When Y₂CoZn in P4/mmm is calculated with PBEsol+DMFT, the largest local d moment surviving at long times in the paramagnet is 0.614 μ_B and the maximum short-time (τ = 0) d-shell moment is 1.565 μ_B. When the (010) surface of FeGeOS in P212121 (3.6 Å film) is calculated with PBEsol+DMFT, the largest local d moment surviving at long times in the paramagnet is 0.707 μ_B and the maximum short-time (τ = 0) d-shell moment is 1.924 μ_B. We ran PBEsol+DMFT on MgRh₃In₂ in P3̄m1 and found that its largest local d moment surviving at long times in the paramagnet is 0.038 μ_B, its maximum short-time (τ = 0) d-shell moment is 1.113 μ_B and its quasiparticle mass enhancement factor m*/mb is 1.131. We ran PBEsol+DMFT on the (110) surface of MoPt2Cu in P4/mmm (5.8 Å film) and found that its largest local d moment surviving at long times in the paramagnet is 0.278 μ_B, its maximum short-time (τ = 0) d-shell moment is 1.845 μ_B and its quasiparticle mass enhancement factor m*/mb is 1.098. We ran PBEsol+DMFT on CsFeMo₂O₈ in P3̄m1 (remark: not the ground state) and found that its largest local d moment surviving at long times in the paramagnet is 4.633 μ_B and its maximum short-time (τ = 0) d-shell moment is 4.670 μ_B. When NiIn₂ in Fm3̄m is calculated with PBEsol+DMFT, the largest local d moment surviving at long times in the paramagnet is 0.036 μ_B, the maximum short-time (τ = 0) d-shell moment is 0.942 μ_B and the quasiparticle mass enhancement factor m*/mb is 1.140. When Ti₃Pt in Pm3̄n is calculated with PBEsol+DMFT, the largest local d moment surviving at long times in the paramagnet is 0.201 μ_B and the maximum short-time (τ = 0) d-shell moment is 1.641 μ_B. When V_{C} (q = 0) in ScMnCo₂C in P2/m (30-atom cell) is calculated with PBEsol+DMFT, the largest local d moment surviving at long times in the paramagnet is 2.392 μ_B and the maximum short-time (τ = 0) d-shell moment is 2.860 μ_B. We ran PBEsol+DMFT on Co substituting for Fe in calcite-type FeBO3 in R-3c (1 in 8) and found that its largest local d moment surviving at long times in the paramagnet is 4.675 μ_B and its maximum short-time (τ = 0) d-shell moment is 4.708 μ_B. We ran PBEsol+DMFT on Zr_{Hf} (next to 12 Al, 1 Hf and 3 Ti) in ordered Hf₀.₇₅Ti₀.₂₅Al₂ in R3m (1 in 12) and found that its largest local d moment surviving at long times in the paramagnet is 0.157 μ_B and its maximum short-time (τ = 0) d-shell moment is 1.634 μ_B. We ran PBEsol+DMFT on the (11-20) surface of TaTi2O6 in P-31m (9.9 Å film) and found that its largest local d moment surviving at long times in the paramagnet is 0.467 μ_B, its maximum short-time (τ = 0) d-shell moment is 1.295 μ_B and its quasiparticle mass enhancement factor m*/mb is 1.613. We ran PBEsol+DMFT on the (110) surface plane of K₂NaCrH₆ in Fm3̄m (11.4 Å film) and found that its largest local d moment surviving at long times in the paramagnet is 3.328 μ_B and its maximum short-time (τ = 0) d-shell moment is 3.502 μ_B. When TiTaCr₄ in F4̄3m is calculated with PBEsol+DMFT, the largest local d moment surviving at long times in the paramagnet is 0.158 μ_B and the maximum short-time (τ = 0) d-shell moment is 1.974 μ_B. When S_{Se} in CrSeI in P2₁/m (1 in 8) is calculated with PBEsol+DMFT, the largest local d moment surviving at long times in the paramagnet is 3.295 μ_B and the maximum short-time (τ = 0) d-shell moment is 3.494 μ_B. When Ta₆IrRh in Pm3̄ is calculated with PBEsol+DMFT, the largest local d moment surviving at long times in the paramagnet is 0.050 μ_B, the maximum short-time (τ = 0) d-shell moment is 1.298 μ_B and the quasiparticle mass enhancement factor m*/mb is 1.015. We ran PBEsol+DMFT on V_{P} (q = 0) (4-fold site) in BaYMn₄P₄ in P4/mmm (40-atom cell) and found that its largest local d moment surviving at long times in the paramagnet is 2.845 μ_B and its maximum short-time (τ = 0) d-shell moment is 3.167 μ_B. We ran PBEsol+DMFT on Hf₃Zr₂MnGaSb₂ in Amm2 and found that its largest local d moment surviving at long times in the paramagnet is 3.571 μ_B and its maximum short-time (τ = 0) d-shell moment is 3.707 μ_B. We ran PBEsol+DMFT on V_{Ti} (q = 0) (next to 3 Ti, 12 Zn and 1 Zr) in ordered Zr₀.₂₅Ti₀.₇₅Zn₂ in P3m1 (36-atom cell) and found that its largest local d moment surviving at long times in the paramagnet is 0.931 μ_B and its maximum short-time (τ = 0) d-shell moment is 1.903 μ_B. We ran PBEsol+DMFT on V_{O} (q = 0) (2-fold site) in RbFeS₂O₈ in P3̄ (36-atom cell) (remark: not the ground state) and found that its largest local d moment surviving at long times in the paramagnet is 4.731 μ_B and its maximum short-time (τ = 0) d-shell moment is 4.756 μ_B. We ran PBEsol+DMFT on orthorhombic CuGeO₃ (remark: not the ground state) and found that its largest local d moment surviving at long times in the paramagnet is 0.889 μ_B and its maximum short-time (τ = 0) d-shell moment is 0.954 μ_B. We ran PBEsol+DMFT on SrNbO₃ in R3̄c and found that its largest local d moment surviving at long times in the paramagnet is 0.152 μ_B, its maximum short-time (τ = 0) d-shell moment is 1.494 μ_B and its quasiparticle mass enhancement factor m*/mb is 1.216. We ran PBEsol+DMFT on Zn₂MnPN₄ in Fmm2 and found that its largest local d moment surviving at long times in the paramagnet is 3.956 μ_B and its maximum short-time (τ = 0) d-shell moment is 4.060 μ_B. When TaFePt₂ in I4/mmm is calculated with PBEsol+DMFT, the largest local d moment surviving at long times in the paramagnet is 2.074 μ_B and the maximum short-time (τ = 0) d-shell moment is 2.453 μ_B. When Cr₅Rh in P4/mmm is calculated with PBEsol+DMFT, the largest local d moment surviving at long times in the paramagnet is 0.611 μ_B, the maximum short-time (τ = 0) d-shell moment is 2.110 μ_B and the quasiparticle mass enhancement factor m*/mb is 1.450. We ran PBEsol+DMFT on Ba₈Ga₃FeSe₄ in Cm and found that its largest local d moment surviving at long times in the paramagnet is 2.529 μ_B and its maximum short-time (τ = 0) d-shell moment is 2.676 μ_B. We ran PBEsol+DMFT on MoRu3Al2 in Cmmm and found that its largest local d moment surviving at long times in the paramagnet is 0.154 μ_B, its maximum short-time (τ = 0) d-shell moment is 1.747 μ_B and its quasiparticle mass enhancement factor m*/mb is 1.146. We ran PBEsol+DMFT on MnCo₃Ga₂ in P3̄m1 and found that its largest local d moment surviving at long times in the paramagnet is 3.369 μ_B and its maximum short-time (τ = 0) d-shell moment is 3.564 μ_B. We ran PBEsol+DMFT on the (001) surface plane of wolframite-type FeWO₄ (9.8 Å film) and found that its largest local d moment surviving at long times in the paramagnet is 3.814 μ_B and its maximum short-time (τ = 0) d-shell moment is 3.842 μ_B. We ran PBEsol+DMFT on C15 SmRh₂ and found that its largest local d moment surviving at long times in the paramagnet is 0.048 μ_B and its maximum short-time (τ = 0) d-shell moment is 1.246 μ_B. When a substitutional vanadium impurity at the Hf site (site 5 of 5) in ordered HfSe₁.₄Te₀.₆ in P3m1 (1 in 15) is calculated with PBEsol+DMFT, the largest local d moment surviving at long times in the paramagnet is 2.515 μ_B and the maximum short-time (τ = 0) d-shell moment is 2.844 μ_B. When Mn₂HfWO₈ in Cmmm is calculated with PBEsol+DMFT (remark: not the ground state), the largest local d moment surviving at long times in the paramagnet is 3.897 μ_B and the maximum short-time (τ = 0) d-shell moment is 3.975 μ_B. We ran PBEsol+DMFT on K2Ni4Te3Se in Amm2 and found that its largest local d moment surviving at long times in the paramagnet is 0.187 μ_B, its maximum short-time (τ = 0) d-shell moment is 1.011 μ_B and its quasiparticle mass enhancement factor m*/mb is 1.646.